Computed values

RuTi in Pm-3m, Li migration by the vacancy mechanism, on Ru's site, paired with a vacancy of Ru, rich limits set by the pure elements or spontaneous vacancies, ignoring other compounds; optB86b-vdW on r2SCAN geometries (remark: the same calculation in r2SCAN missed its lab check; an upper bound; diffusion in real samples may be far faster); activation energy for diffusion including vacancy formation in the ruthenium-rich limit: 6.66 eV; activation energy for diffusion including vacancy formation in the titanium-rich limit: 5.14 eV
OsAl in Pm-3m, vacancy-mediated migration of Rh, substitutional on the Os site, paired with an Os vacancy, chemical potentials limited by the elemental phases or spontaneous vacancy formation, competing compounds neglected; r2SCAN (remark: this method missed its lab check; diffusion in real samples may be far faster); activation energy for diffusion including vacancy formation in the osmium-rich limit: 4.30 eV; activation energy for diffusion including vacancy formation in the aluminum-rich limit: 3.42 eV